DFT results

At the rMS-RPBEl level, Sc3Ti3Ru2Al4 (I4/mmm) shows a DOS within ~0.4 eV of E_F of 0.752 states/eV per atom.

According to SG4, ordered CaS0.8Se0.2 (I4/mmm) has a formation energy of -2.1 eV atom⁻¹.

According to r2SCAN, ZrPtO4 (I41md) (remark: without LO-TO splitting) has a maximum zone-center phonon frequency (no LO-TO splitting) of 765 cm-1.

At the PBEsol level, CuCo4Y5 (P4/mmm) (in the unit cell of Sc5Co4Cu) (remark: doubtful) shows a DOS within ~0.2 eV of E_F of 0.562 states/eV per atom.

According to PBEsol, Cd3Sn2SSe4 (R3m) has a formation energy of -0.5 eV atom⁻¹.

According to PBEsol, MgSrBaB2S6 (Cm) ((100) biaxial strain, ε = -2%) has a strain energy per atom of 6.287 meV/atom and a mean in-plane stress σ_∥ (positive = tensile) of -2.458 GPa.

According to HSEsol, MnMg4Se2Te3 (Imm2) (remark: not the ground state) has a maximum spin magnetic moment on a single atom of 4.625 μB.

According to PBEsol, NbNaN2 (R-3m) has a C33 of 200.4 GPa, a C44 of 54.85 GPa, a Hill-averaged Poisson ratio of 0.213, a longitudinal wave velocity of the polycrystalline aggregate of 7.330 km/s, an isotropic aggregate V_S of 4.425 km/s and a θ_D from elastic constants of 640.4 K.

At the r2SCAN level, Ta8Al (I4/mmm) (-0.5% biaxial strain in the (001) plane) shows a softest optical mode frequency at q = 0 (negative if unstable) of 70.85 cm-1.

According to PBEsol, SrTaIr (P4/nmm) has a C33 of 52.10 GPa, a C44 of 27.82 GPa, a Drude ħω_p (rms average over x, y and z) of 3.894 eV, a Drude plasma frequency for light polarized in the basal plane of 4.650 eV, a Drude plasma frequency for light polarized along c of 1.495 eV and an orientation-averaged ρλ product of 15.64 10⁻¹⁶ Ω m².

At the HSE06 level, Cu2BeMgF8 (P-1) shows a maximum zone-centre vibrational frequency of the computational cell of 773.1 cm-1 and a maximum spin magnetic moment on a single atom of 0.851 μB.

According to PBEsol, Ti4IrPd (P4/mmm) has a softest optical mode frequency at q = 0 (negative if unstable) of 96.49 cm-1.

According to rMGGAC, PdTeO3 (P21/m) has an electron effective mass m* of 0.63 mₑ.

According to HISS, Zr4Si2CN (P-3m1) has a DOS within ~0.2 eV of E_F of 0.294 states/eV per atom.

According to r2SCAN, ZnCa2O2ClBr (I4mm) (in the unit cell of Sr2ZnO2ClBr) has a static dielectric constant κ of 21.

According to PET-OMat-S (machine-learned potential), Ta2V3Re (R-3m) has a C44 of 98.39 GPa, a Hill-averaged Poisson ratio of 0.318, a longitudinal wave velocity of the polycrystalline aggregate of 5.263 km/s, an isotropic aggregate V_S of 2.720 km/s and a θ_D from elastic constants of 363.9 K.

According to r2SCAN, La3Si2N3O4 (I-4m2) has a volume of 12 Å³/atom.

According to MACE-MPA-0 (machine-learned potential), Zr3IrCu2Zn3 (P-62m) has a bulk modulus B_0 of 114 GPa.

According to v2-sregTM, ZrTi2S4Se2 (P3m1) ((0001) biaxial strain, ε = -1%) has a DOS within ~0.2 eV of E_F of 0.153 states/eV per atom.

According to LDA, AgLi4I5 (R3m) has an orientationally averaged effective hole mass (harmonic average) of 0.616 mₑ.

At the r2SCAN level, BiZn4CsAs2 (P4/mmm) (uniaxial ε_[001] = +2%, ε_⊥ = 0) (remark: without LO-TO splitting) shows a maximum zone-center phonon frequency (no LO-TO splitting) of 213 cm-1.

At the HSE06 level, NbZrSe4 (I-4m2) (-1.5% strain applied along the [001] axis) shows a DOS within ~0.2 eV of E_F of 0.316 states/eV per atom.

At the PET-OMAD-S (machine-learned potential) level, Hf2NbGe (P4/mmm) shows a shear modulus (VRH average) of 49.60 GPa, an E_Hill of 131.5 GPa, a C11 of 168.3 GPa, a C12 of 127.7 GPa, a C13 of 81.24 GPa and a C33 of 213.4 GPa.

At the SevenNet-0 (machine-learned potential) level, NbHfYO6 (P-31c) shows a bulk modulus B_0 of 140 GPa.